rocksalt indium(III) nitride (110) surface (Fm-3m, cubic), slab thickness = 9.8 Å
functional: PBEsol
surface energy: 1.66 J/m²